With DD-PBE0 on HSE06 geometries, we obtain for W on Hf's site next to a vacancy of O in HfZrO4 (Pc) (polar orthorhombic phase, Hf and Zr in alternate (001) planes, charge +3, spin 1/2, on the O site with 2 Hf and 2 Zr at a mean 2.19 Å, about C1 symmetry, nucleus: W with 6 O at 1.81 to 2.13 Å, part of the defect and with the most spin) (remark: transition-metal guests' couplings missed their lab check; much of the isotropic part may be the PAW potential's error; the PAW potential made test molecules' isotropic parts too large; the orbital term is left out, and may be large; the isotropic part lacks core polarization) an isotropic ¹⁸³W hyperfine coupling a of -169 MHz.